PBEsol gives randomly placed I atoms on Al sites in Al in Fm-3m, No. 225 (2.9 defects per 100 lattice sites) (remark: many defects may have changed form on relaxing; a cell changed shape, which a film might not allow) a typical distance from I to the nearest I of 3.78 Å, a typical distance from I to the nearest Al of 2.80 Å and a typical distance from Al to the nearest Al of 2.78 Å.